## MnIn3 [P42/mnm], (112) surface
r²SCAN results
surface energy: 0.7 J/m²